Calculated properties

DFT-PBEsol predicts that Ba8AuIn2 (C2/m) has a V/N of 42 Å^3/atom.